Calculated properties

SrAg$_2$PdF$_6$ (space group P2$_1$/c) / DFT (r2SCAN) / ⟨V$_{Bader}$⟩(Ag): 20.5 Å³ / ⟨V$_{Bader}$⟩(Sr): 16.3 Å³ / ⟨V$_{Bader}$⟩(Pd): 15.9 Å³ / ⟨V$_{Bader}$⟩(F): 13.5 Å³
Li$_2$Sc$_2$NiPdPb$_2$ (space group P$\bar{4}$m2) / r2SCAN shifted to the HSE06 gap / zero-frequency electronic refractive index: 4.73 / high-frequency dielectric constant: 22.4 / refractive index at 589 nm: 4.65 / zero-frequency electronic birefringence Δn(0): 0.031 / double refraction for 589 nm light: 0.185 / direct absorption onset at α = 1 μm⁻¹: 0.85 eV
Rb3Bi2ZrTe6 (space group C2/m) / r2SCAN+rVV10 / calculated direct gap E$_g$^dir: 0.08 eV
CaNiZn$_2$ (space group Cmcm) / DFT (r2SCAN) / worst-axis ρ$_{0λ}$: 25.9 ×10⁻¹⁶ Ω m²
CuAg$_4$S$_2$ (space group R$\bar{3}$m) / DFT (r2SCAN) / EFG V$_{zz}$ (Cu): -2.29 ×10²¹ V/m² / copper electric field gradient (EFG) asymmetry parameter: 0.00 / absolute value of eQV_zz/h at the copper nucleus: 12.2 MHz / highest Cu NQR frequency: 6.09 MHz / EFG V$_{zz}$ (S): 1.02 ×10²¹ V/m² / sulfur electric field gradient (EFG) asymmetry parameter: 0.00
KScSiS4 (space group P21) / DFT (r2SCAN) / ⟨V$_{Bader}$⟩(K): 22.0 Å³ / ⟨V$_{Bader}$⟩(Sc): 10.7 Å³ / ⟨V$_{Bader}$⟩(Si): 5.2 Å³ / ⟨V$_{Bader}$⟩(S): 31.3 Å³
C32H30N10O4S2 (space group P-1) / r2SCAN+rVV10 / energy above the convex hull: 232 meV atom⁻¹ / crystal binding energy relative to isolated atoms: 5.00 eV per atom / theoretical density: 1.52 g/cm³
Sr6La4Zn3Ru2O20 (space group P1) / hybrid DFT (HSE06) / calculated direct gap E$_g$^dir: 2.07 eV
Li$_2$(OH)At (space group Pnma) / r2SCAN shifted to the HSE06 gap / zero-frequency electronic refractive index: 1.77 / high-frequency dielectric constant: 3.13 / refractive index at 589 nm: 1.82 / zero-frequency electronic birefringence Δn(0): 0.058 / double refraction for 589 nm light: 0.061 / ν$_d$: 23
Sc$_5$CP$_2$ (space group Pbam) / DFT (r2SCAN) / imaginary part of the interband dielectric function at 0.5 eV: 54 / imaginary part of the interband dielectric function at 0.75 eV: 30 / imaginary part of the interband dielectric function at 1 eV: 25 / imaginary part of the interband dielectric function at 1.25 eV: 15 / imaginary part of the interband dielectric function at 1.5 eV: 13 / imaginary part of the interband dielectric function at 2 eV: 8.5
Ba$_2$PdIn$_2$ (space group C2/m) / DFT (r2SCAN) / nearest-neighbour Pd–In distance: 2.77 angstrom / nearest-neighbour Ba–Pd distance: 3.41 angstrom
C$_5$H$_{10}$N$_2$O$_6$ (space group P2$_1$) / r2SCAN+rVV10 / nearest-neighbour H–O distance: 0.99 angstrom / nearest-neighbour H–N distance: 1.01 angstrom / nearest-neighbour C–H distance: 1.09 angstrom / nearest-neighbour C–O distance: 1.22 angstrom
FeNi$_4$Ir (space group Cmmm) / DFT (r2SCAN) / worst-axis ρ$_{0λ}$: 13.3 ×10⁻¹⁶ Ω m² / spin polarisation of the current: 47 %
La$_3$YPd$_{12}$ (space group P4/mmm) / DFT (r2SCAN) / free-carrier plasma frequency: 4.22 eV / √⟨v_F²⟩: 7.18 ×10⁵ m/s / ρ$_{0λ}$ product: 20.3 ×10⁻¹⁶ Ω m² / minimum unscreened plasma frequency: 4.19 eV / ħω_p (max): 4.28 eV / ρλ product along the best axis: 19.6 ×10⁻¹⁶ Ω m²
SrSbAs (space group Pm) / r2SCAN+rVV10 / calculated VBM–CBM gap: 0.00 eV
CsTl$_2$VCl$_6$ (space group R$\bar{3}$) / hybrid DFT (HSE06) / calculated VBM–CBM gap: 2.85 eV
Ce2Co12P7 (space group P-6) / DFT (r2SCAN) / ⟨V$_{Bader}$⟩(Ce): 16.7 Å³ / ⟨V$_{Bader}$⟩(Co): 10.4 Å³ / ⟨V$_{Bader}$⟩(P): 13.7 Å³
ordered W$_{0.4}$Mo$_{0.6}$ (space group I4/mmm) / DFT (r2SCAN) / density of states at the Fermi level: 0.50 per eV per atom
Cs$_2$LiAgCl$_4$ (space group P4mm) / r2SCAN+rVV10 / heat of formation: -1.87 eV per atom
Ba$_5$Ga$_2$Ge$_7$ (space group C2/m) / hybrid DFT (HSE06) / calculated VBM–CBM gap: 0.00 eV
Sc$_2$Co$_3$Ge$_4$ (space group Cmce) / DFT (r2SCAN) / worst-axis ρ$_{0λ}$: 58.9 ×10⁻¹⁶ Ω m²
PdPt$_7$Cu$_4$ (space group P$\bar{3}$m1) / DFT (r2SCAN) / calculated fundamental gap including spin–orbit effects: 0.00 eV
Ti3Pt2Si3 (space group Cmcm) / DFT (r2SCAN) / average partial charge on titanium by Bader partitioning: 1.38 e / average partial charge on platinum by Bader partitioning: -1.95 e / average partial charge on silicon by Bader partitioning: -0.08 e
Ag5AuTe3 (space group C2/c) / DFT (r2SCAN) / Te 5p orbital occupancy per atom: 4.7 / DOS-weighted average of E − E$_F$ over occupied Te 5p states: -3.55 eV